Computed values

At the PET-MAD-S 1.6+D3(BJ) (machine-learned potential) level, a neutral Te-on-S antisite (Te_S) (next to 4 Zn) in Zn2BeS2Te (space group Imm2, no. 44) (30-atom cell, from the pure elements) shows a formation energy of 1.31 eV.
According to DFT-LDA, body-centered cubic barium metal has a density of states within about 0.4 eV of the Fermi level of 1.341 states/eV per atom.
At the rev-vdW-DF2 level, Se2S7 (space group P1, no. 1) (remark: doubtful: it includes the strain energy of another functional's geometry) shows an energy of mixing from Se and S in the P3221 structure of 18.84 meV/atom.
According to PET-OMat-S (machine-learned potential), an isolated sheet of ordered Al0.75Ga0.25N (remark: doubtful: the cell and its end members may not have kept one structure) has an energy of mixing from AlN and GaN as such sheets of 5.089 meV/atom.
At the DFT (r2SCAN) level, a neutral Ta vacancy defect (Vac_Ta) in ferroelectric lithium tantalate (40-atom cell) shows a net spin moment of the cell of 5 μB and a largest spin moment on one atom of 0.968 μB.
At the DFT (PBEsol) level, a WSiC2(11-20) slab (space group R3m, no. 160) (6.2 Å film) shows an ionization potential of 4.78 eV.
According to DFT (PBE), a neutral S-on-Pt antisite in a sheet of PtS2 (36-atom cell, Pt-rich) has a formation energy of 3.25 eV.
According to DFT (r2SCAN), a (010) slab of lead tin sulfide Pb3Sn2S5 (space group C2/m, no. 12) (8.8 Å film) has a surface energy of 0.29 J/m².